First-principles data

- trigonal Al2WMoN4 (space group P3m1), 2 + 2 superlattice: DFT (LDA) formation energy -0.95 eV/atom